compound, case, theory, remark, final-state relaxation term in BE(O 1s) − BE(substrate O 1s) [eV]
"ZnO(0001) (wurtzite, hydroxylated, 5.6 bridging OH/nm²)", "O atom (in HOZn; bonded to H and Zn, and to Zn of the surface) of the adsorbed product of the step O-ZnMe* + H2O → O-Zn(OH)* + CH4 (earlier: ZnMe2 binds at O-H and loses Me as CH4), adsorbed at an areal density of 0.92/nm²", r2SCAN ΔSCF on r2SCAN+rVV10 geometries, "its lab check passed, but had no case like this; the slab has an unscreened polarization field; the product may have lower forms", 1.09